Calculated properties

Formula  System  Theory  Remark  Result
charge-compensated Sc-doped tetragonal ZrO2 (P42/nmc) with Sc on 12.5% of cation sites and vacancies on 3.12% of O sites  fully relaxed Zr28Sc4O62 supercell, one special quasi-random structure  hybrid DFT (HSE06)  not checked against measurements  mean optical dielectric constant 4.63
low-density amorphous structure of InGaZnO4 at 5.53 grams per cubic centimetre  In atom (bonded to 5 O; 3.29 Å from the defect) at an O vacancy holding two H (charge 0; as two H on metals; the missing O was bonded to 1 In, 1 Ga and 1 Zn; nearest metals Zn at 2.6 Å, In at 2.6 Å, Ga at 2.7 Å, Zn at 2.9 Å and Zn at 3.2 Å)  DFT (r2SCAN)  such values missed their lab check, which had only other elements; a learned potential made the glass  nuclear quadrupole interaction constant C_Q(¹¹⁵In) 252 MHz; η_Q 0.58
Si-terminated bare CoSi2(111) surface (outermost trilayer Si-Co-Si)  surface Co atom (bonded to H and 7 Si; 0.5 Å below the adsorbate-free surface's top heavy atom) beside reacted SiHMe3 (split into C3H9Si (on Co) and H (on Co and Si)), θ = 0.91 nm⁻²  PBEsol ΔSCF on r²SCAN+rVV10 geometries  its lab check passed, but had no case like this; other products may be lower  Co 2p3/2 chemical shift referenced to the substrate's own Co 2p3/2 line -0.10 eV
amorphous SiO2 with a surface OH concentration of 4.1 × 10¹⁴ cm⁻²  etch step (*O)Si(OH)3 + HCOOH(g) → *OH + Si(OCHO)(OH)3(g) (HCOOH breaking the last Si-O back bond; once the site has reacted with 2 H2O), surface Si with pre-reaction bonds to O of 1.61, 1.61, 1.63 and 1.65 Å, of which the 1.63 Å one breaks, lateral cell area 1.45 nm²  r²SCAN+rVV10  one patch of a glass that a learned potential made; one site of one small amorphous model; the surface is metastable, as it has a lower form; charges from the smooth valence density  Bader charge of the reacting Si atom at the transition state 3.23 e; Bader charge of the reacting H atom at the transition state 0.67 e